DFT results

Formula & Space group & Case & Functional & Remark & Result \\
\hline
tetragonal BaCaNi$_{2}$Si$_{2}$ (barium calcium nickel silicide) & #99 & Ba-site Lu, site fraction 1/4 & HSE06 hybrid DFT & - & substitution energy -0.34 eV \\
trigonal In$_{6}$N$_{2}$P$_{3}$As & #156 & P-site Ge (site 1 of 3), site fraction 1/9 & r²SCAN+rVV10 & - & substitution energy 1.60 eV \\
CaMg3 & P63/mmc & (10-11) surface, 11.8 Å film & PET-OMAD-S (machine-learned potential) & - & surface energy 0.67 J/m2 \\
hexagonal Sc$_{6}$ZnTe$_{2}$ (scandium zinc telluride) & #189 & (10$\bar{1}$0) facet, film thickness 20.0 Å & DFT-LDA & doubtful: it includes the strain energy of another functional's geometry & surface energy 1.08 J/m2 \\
Ni6CuAl5 & C2/m & Ga substituting for Ni (next to 7 Al, 1 Cu and 6 Ni), 1 in 12 & HSE06 hybrid DFT & doubtful & substitution energy 1.09 eV \\
tetragonal ordered Cd$_{0.5}$Hg$_{0.5}$Se & #122 & - & HSE06 hybrid DFT & - & theoretical widest gap near the Fermi level 0.631 eV; theoretical gap between filled and empty levels 0.631 eV \\
trigonal EuMg$_{2}$Sb$_{2}$ (europium magnesium antimonide) & #164 & neutral Mg-on-Eu antisite defect, 30-atom cell, chemical potentials of the pure elements & HSE06 hybrid DFT & doubtful: it includes the strain energy of another functional's geometry & formation energy 2.17 eV \\
tetragonal Hf$_{3}$GeO$_{8}$ & #121 & Hf-site Sc (8-fold site), site fraction 1/12 & r²SCAN+D3(BJ) & doubtful: the moment doesn't fit the electron count, so bands are partly filled on this k-mesh & net spin moment of the cell 0.859 μB; largest spin moment on one atom 0.065 μB \\
tetragonal Zr$_{2}$RuGa$_{8}$ intermetallic & #123 & neutral Ru-on-Zr antisite defect, 44-atom host supercell & GGA-PBEsol & - & density of states within about 0.4 eV of the Fermi level 0.407 states/eV per atom \\
orthorhombic NaBaNb$_{2}$O$_{6}$ (sodium barium niobium oxide) & #65 & neutral O interstitial, 30-atom host supercell & HISS+SOC & - & density of states within about 0.4 eV of the Fermi level 0.101 states/eV per atom \\
cubic Nb$_{2}$VMo intermetallic & #225 & - & DFT-LDA & - & density of states within about 0.2 eV of the Fermi level 1.264 states/eV per atom; mean Fermi velocity 4.918 10⁵ m/s \\
(11$\bar{2}$0) trigonal In$_{2}$GaPSb$_{2}$ surface & #156 & film thickness 6.5 Å & HSE06 hybrid DFT & - & ionization energy 5.15 eV \\
Ti3NbSi2 & Fmm2 & - & vdW-DF-cx & doubtful: it includes the strain energy of another functional's geometry & energy of mixing from Ti2Si and Nb2Si in the I4/mcm structure -22.00 meV/atom \\
orthorhombic In$_{2}$AlAs$_{3}$ (indium aluminum arsenide) & #20 & (110) facet, film thickness 16.9 Å & HISS & - & theoretical smallest direct gap 1.639 eV \\
stishovite (silicon(IV) oxide) & - & neutral O interstitial, O-rich limit, 24-atom supercell & r2SCAN meta-GGA & - & formation energy 5.88 eV \\
orthorhombic Fr$_{2}$MgS$_{2}$ (francium magnesium sulfide) & #72 & S-site Sb, site fraction 1/12 & r2SCAN meta-GGA & - & substitution energy 3.20 eV \\